First-principles data

PBEsol run on La2NiAl4Ge2 (space group I4/mmm, #139), calcium dopant on a lanthanum site, 1/8 substitution (remark: doubtful: it relaxed to a cell whose proportions differ from the given one's by over 8%) finished: substitution energy E_sub = 0.46 eV
SG4 run on Ni3Si (space group Pm-3m), Pb substituting for Si, 1 in 8 finished: substitution energy E_sub = 3.16 eV
SOGGA11 run on CuAl7 (space group P4/mmm), Au substituting for Cu, 1 in 4 (remark: doubtful: it includes the strain energy of another functional's geometry) finished: substitution energy E_sub = -0.53 eV
r2SCAN+rVV10 run on BaSi4O9 (space group P-6c2, #188), lithium dopant on a silicon site (6-fold site), 1/8 substitution finished: substitution energy E_sub = 10.81 eV